First-principles data

1. Ga₂Au₂HfLa (space group P-6m2), (11-20) slab, 6.7 Å film: SG4 (remark: doubtful: it includes the strain energy of another functional's geometry) surface formation energy 1.5 J/m²
2. NiCoSc₄Mg₄ (space group Cmmm): DFT-r2SCAN net spin moment 0.1 μB per atom
3. SnPdTi₆ (space group Pm-3), neutral Sn_Ti center, 32-atom cell, from the pure elements: PET-OMat-S (machine-learned potential) defect formation energy 0.1 eV
4. La2Zn2SiGe (space group C2/m): DFT (LDA) DOS near E_F (about ±0.4 eV) 0.581 states/eV per atom
5. Sn3SiO8 (space group P2/m): DFT-PBEsol ⟨ε_∞⟩ 4.425, polarization-averaged long-wavelength refractive index 2.103
6. Au₅Ni (space group C2/m), (100) slab, 17.5 Å film: HSEsol work function φ 5.1 eV
7. NiAs-type NbS (space group P63/mmc): DFT-r2SCAN DOS near E_F (about ±0.2 eV) 0.651 states/eV per atom, average electron speed at the Fermi level 5.575 10⁵ m/s
8. FeCl₄ (iron tetrachloride) (space group Cmmm), neutral Fe_Cl center (1-fold site), 30-atom cell: BEEF-vdW (remark: doubtful: the moment doesn't fit the electron count, so bands are partly filled on this k-mesh) total magnetization of the cell 3.641 μB, max. atomic spin moment m_s 3.715 μB
9. ZnY₆Te₃S₂ (space group C2/m): DFT-r2SCAN unit-cell edge length a 7.163 Å, b 12.38 Å, unit-cell edge length c 7.412 Å
10. kesterite-type CZTS: PBE0-1/3 computed max. energy gap near E_F 2.614 eV, computed gap between the highest occupied and lowest unoccupied levels 2.614 eV
11. HgPb₂S₂I₂ (space group C2/m), (010) slab, 6.6 Å film: DFT-HSE06 VBM depth below vacuum 6.1 eV
12. Zr4CoPt (space group P4/mcc), (101) surface, 8.3 Å film: DFT-r2SCAN DOS near E_F (about ±0.2 eV) 1.024 states/eV per atom